When trigonal Cd$_5$ZnS$_5$Te (#156) is calculated with hybrid DFT (HSE06), the calculated largest eigenvalue gap in the neighborhood of the Fermi level is 0.602 eV and the calculated energy gap between occupied and unoccupied states is 0.602 eV.
When the (110) surface of Sc5Ru4Rh (P4/mmm) (9.0 Å film) is calculated with PET-MAD-S 1.6 (machine-learned potential), the surface formation energy is 2.13 J/m2.
When tetragonal ZrTa$_2$N (100) (#129) (9.9 Å thin film) is calculated with hybrid DFT (HSE06), the electron work function is 3.48 eV.
When a neutral O monovacancy (6-fold site) in rhombohedral KBO$_2$ (#167) (48-atom host supercell) is calculated with HSEsol, the calculated largest eigenvalue gap in the neighborhood of the Fermi level is 3.439 eV and the calculated energy gap between occupied and unoccupied states is 3.439 eV.